{"compound": "orthorhombic NiGe", "space_group": "#62", "system": "+1.2% shear strain between [100] and [001]", "method": "r2SCAN meta-GGA", "density of states within about 0.2 eV of the Fermi energy [states/eV per atom]": 0.302, "E(ε) − E(0) [meV/atom]": 0.699, "τ [GPa]": 1.401}
{"compound": "WMo6", "space_group": "I4/mmm", "method": "PBEsol+SOC", "remark": "doubtful", "density of states within about 0.2 eV of the Fermi energy [states/eV per atom]": 0.575}
{"compound": "K2NbCl2Br4", "space_group": "#12", "system": "at 0.5 GPa", "method": "MS-B86bl", "density of states within about 0.2 eV of the Fermi energy [states/eV per atom]": 1.012}
{"compound": "Zr3TiBi4", "space_group": "P3m1", "method": "vdW-DF3-opt1", "density of states within about 0.2 eV of the Fermi energy [states/eV per atom]": 0.579}
{"compound": "Cu3Se2", "space_group": "#155", "system": "+3.6% biaxial strain in the (0001) plane", "method": "HSE06 hybrid DFT", "density of states within about 0.2 eV of the Fermi energy [states/eV per atom]": 0.449}
{"compound": "ZrNi2In5", "space_group": "#139", "system": "+1.5% biaxial strain in the (001) plane", "method": "HSE06 hybrid DFT", "density of states within about 0.2 eV of the Fermi energy [states/eV per atom]": 0.280}
{"compound": "Ti2Rh", "space_group": "#139", "system": "at 10 GPa", "method": "DFT-LDA", "density of states within about 0.2 eV of the Fermi energy [states/eV per atom]": 0.412, "mean Fermi velocity ⟨v_F⟩ [10⁵ m/s]": 4.841}
{"compound": "Cu2HgPbSe2Te2", "space_group": "#5", "system": "-3% uniaxial strain along [001]", "method": "r2SCAN meta-GGA", "density of states within about 0.2 eV of the Fermi energy [states/eV per atom]": 0.250, "E(ε) − E(0) [meV/atom]": 2.331, "uniaxial stress (+ tensile, − compressive) [GPa]": -0.837}